First-principles data

compound, space group, method, computed band gap Eg [eV]
tetragonal TaMoIn6 intermetallic, P4/mmm, PBE+rVV10L, 0.00
Sn2SiGeO8, Pmmm, LDA, 1.30